Calculations on a Cu-on-Be substitution in tetragonal BeCN$_2$ [I$\bar{4}$m2, no. 119] (atomic chemical potentials pinned by the products of host decomposition) with r2SCAN with HSE06 band edges yield a charge-state +1 formation energy (E$_F$ at the VB maximum) of 1.55 eV, a charge-state 0 formation energy (E$_F$ at the VB maximum) of 1.90 eV and a charge-state -1 formation energy (E$_F$ at the VB maximum) of 3.62 eV.